DFT results

Compound; Case; Method; Remark; Result
pristine Ag(111) surface; etch step HBr(g) → Br (on 3 Ag) + H (on 3 Ag) (HBr breaking its H-Br bond), 1.15 nm² supercell; rev-vdW-DF2//r2SCAN+rVV10; not checked against measurements; "binding energy of the reactant on the surface before reaction (negative if bound) -0.21 eV; product energy with respect to the separated reactants -0.92 eV"
Si0.5Ge0.5(100)(2×1)-H with all dimer atoms singly H-terminated; reaction Si-H* + Zr(NMe2)4 → Si-Zr(NMe2)3* + HNMe2 (ligand exchange on a hydrogen-ended surface), 1.22 nm² supercell; ωB97M-V//r2SCAN+rVV10; "not checked against measurements; one random arrangement of the alloy"; "pre-reaction adsorption energy, negative when bound -0.82 eV; reaction energy ΔE, separated reactants → separated products -0.32 eV; ΔE_rxn from the separated reactants to the adsorbed products, prior to desorption -0.68 eV; energy of desorption of the gaseous product 0.36 eV"
hydroxylated alpha-Al2O3 (0001) surface with 15.3 bridging OH groups per square nanometre; reaction O-H* + SiH2Cl2 → O-SiH2Cl* + HCl (first ligand exchange), 1.37 nm² supercell; r2SCAN+rVV10; not checked against measurements; "pre-reaction adsorption energy, negative when bound -0.57 eV; reaction energy ΔE, separated reactants → separated products 0.10 eV; energy change from the separated reactants to the separated products, at the energetically preferred site found -0.42 eV; ΔE_rxn from the separated reactants to the adsorbed products, prior to desorption -0.27 eV; energy of desorption of the gaseous product 0.37 eV"
hydrogen-terminated Si(001)-2×1 surface, in-plane strain −3.0% (positive = tensile); "reaction SiH4(g) + H* → SiH3* + H2(g) (exchange with a surface group; the molecule's Si atom gives one of its own H atoms to the leaving group, and takes the surface's) at a surface Si atom, 2.22 nm² supercell"; r2SCAN+rVV10; not checked against measurements; "pre-reaction adsorption energy, negative when bound -0.14 eV; reaction energy ΔE, separated reactants → separated products -0.16 eV; ΔE_rxn from the separated reactants to the adsorbed products, prior to desorption -0.20 eV; energy of desorption of the gaseous product 0.04 eV"
adsorbate-free InP(110); "reaction Mg(C5H5)2(g) → MgC5H5* + C5H5* (dissociative adsorption; MgC5H5 goes to the In atom and C5H5 to the P atom) at two top atoms that surface each other across a trough (bare In and bare P), 1.47 nm² supercell"; ωB97M-V//r2SCAN+rVV10; not checked against measurements; "pre-reaction adsorption energy, negative when bound -1.16 eV; E_rxn (product vs. separated reactants) 0.32 eV"
α-cristobalite SiO2(101) with 4.9 Si-H per nm²; etch step (*O)3SiH + HCl(g) → (*O)3SiCl + H2(g) (HCl replacing H), 1.63 nm² cell; HSE06-D3(BJ)//r2SCAN+rVV10; not checked against measurements; "initial-state adsorption energy E_ad (negative for binding) -0.26 eV; overall reaction energy (isolated reactants to isolated products) -0.90 eV; ΔE (separated reactants → adsorbed products) -0.98 eV; desorption energy E_des of the volatile product 0.08 eV"
bare GaAs(001)-c(4×4) (β structure); reaction SiH4(g) → SiH3* + H* (dissociative adsorption) at the two atoms of one dimer (bare As and bare As), mid-block dimer, 1.28 nm² periodic cell; rev-vdW-DF2//r2SCAN+rVV10; not checked against measurements; pre-reaction adsorption energy, negative when bound -0.22 eV
bare monoclinic HfO2(-111); etch step Cl2(g) → Cl (on 1 Hf and 1 O) + Cl (on 1 Hf) (Cl2 breaking its Cl-Cl bond), 1.31 nm² cell; RPBE//r2SCAN+rVV10; not checked against measurements; "binding energy of the reactant on the surface before reaction (negative if bound) 0.01 eV; product energy with respect to the separated reactants 0.26 eV"
amorphous Si3N4 with 4.3 NH2 and 4.3 NH per nm²; "etch step (*N)2SiF2 + H2O(g) → (*N)SiF2(OH) + *NH (H2O breaking the Si-N back bond; once the site has reacted with 1 HF), at the Si that starts bonded to F at 1.59, F at 1.60, N at 1.72 and N at 1.73 Å, whose 1.72 Å bond breaks, 1.16 nm² cell"; RPBE//r2SCAN+rVV10; "not checked against measurements; one patch of a glass that a learned potential made; one site of one small amorphous model; the surface is metastable, as it has a lower form"; "initial-state adsorption energy E_ad (negative for binding) -0.19 eV; product energy relative to the separated reactants at the best site found -1.03 eV"
bare wurtzite ZnO(10-10); ligand transfer O* + CCl4 → O-CCl3* + Cl*, which hands Cl to a top Zn atom (originally bonded to 3 O), 1.34 nm² cell; r2SCAN+rVV10; not checked against measurements; binding energy of the reactant on the surface before reaction (negative if bound) -0.82 eV
pristine Co(0001) surface; reaction MoO2Cl2 → MoOCl2* + O* (dissociative adsorption), 0.84 nm² supercell; RPBE//r2SCAN+rVV10; not checked against measurements; "pre-reaction adsorption energy, negative when bound -0.14 eV; energy of the product at the best site found, relative to the separated reactants -0.13 eV"
H-covered 4H-SiC(000-1) with bilayer steps; "reaction SiH4(g) + H* → SiH3* + H2(g) (exchange with a surface group; the molecule's Si atom gives one of its own H atoms to the leaving group, and takes the surface's) at a surface Si atom at a step's edge, 2.62 nm² cell"; rev-vdW-DF2//r2SCAN+rVV10; not checked against measurements; "pre-reaction adsorption energy, negative when bound -0.21 eV; reaction energy ΔE, separated reactants → separated products 0.16 eV; ΔE_rxn from the separated reactants to the adsorbed products, prior to desorption 0.13 eV; energy of desorption of the gaseous product 0.02 eV"
Ge(110) surface with its remaining dangling bonds terminated by H; reaction Sb(CH3)3(g) → Sb(CH3)2* + CH3* (dissociative adsorption) at two bonded surface atoms (bare Ge and bare Ge), 1.36 nm² supercell; rev-vdW-DF2//r2SCAN+rVV10; not checked against measurements; "pre-reaction adsorption energy, negative when bound -0.96 eV; E_rxn (product vs. separated reactants) -1.76 eV"
fluorinated β-Ga2O3(010) with 11.6 F/nm²; ligand transfer F* + CCl4 → Cl* + CFCl3, which hands Cl to a top Ga atom (originally bonded to 3 F and 2 O), 1.37 nm² supercell; r2SCAN+rVV10; "not checked against measurements; the surface is metastable, as it has a lower form"; "binding energy of the reactant on the surface before reaction (negative if bound) -0.68 eV; ΔE_rxn (separated reactants → adsorbed products, before desorption) -0.66 eV"
amorphous Ta2O5 with 4.7 OH/nm²; reaction O-H* + Zr(NMe2)4 → O-Zr(NMe2)3* + HNMe2 (first ligand exchange), 1.27 nm² supercell; r2SCAN+rVV10; "not checked against measurements; one patch of a glass that a learned potential made"; "pre-reaction adsorption energy, negative when bound -1.66 eV; ΔE_rxn from the separated reactants to the adsorbed products, prior to desorption -2.19 eV"
amorphous AlF3 (a-AlF3); ligand transfer F* + SiHCl(CH3)2 → Cl* + SiHF(CH3)2, which hands Cl to a top Al atom (originally bonded to 5 F), 1.39 nm² supercell; r2SCAN+rVV10; "not checked against measurements; one site of one small amorphous model"; "binding energy of the reactant on the surface before reaction (negative if bound) -1.16 eV; overall reaction energy, separated reactants to separated products -0.07 eV; ΔE_rxn (separated reactants → adsorbed products, before desorption) -0.52 eV; ΔE_des of the gaseous product 0.46 eV"